Computed values

Calculations on MoV₃S₆Se₂ in #12 with PET-MAD-S 1.6 (machine-learned potential) yield an atomic volume of 17.9 Å³/atom.